Formula  Space group  System  Method  Result
MgRh2Zn  Fm-3m  on the lattice of MgRh2Si  DFT (r2SCAN)  DOS within ~0.2 eV of E$_{F}$ 0.553 states/eV per atom; Fermi velocity averaged over the Fermi surface 6.299 10⁵ m/s; directionally averaged bare plasma frequency 7.294 eV; ρ × λ (directional average) 7.261 10⁻¹⁶ Ω m²
Ti6N  P-31m  -  DFT (LDA)  mean atomic volume 15 Å^3/atom
Rh3PtGa2  P-3m1  on the lattice of Rh3NiGa2  vdW-DF2  DOS within ~0.2 eV of E$_{F}$ 0.498 states/eV per atom
BiSbAlS4Br  Cm  -2.4% biaxial strain in the (001) plane, other dimensions held  r2SCAN+D3(BJ)  E(ε) − E(0) 10.62 meV atom⁻¹; half-trace of the in-plane stress tensor (compression negative) -3.220 GPa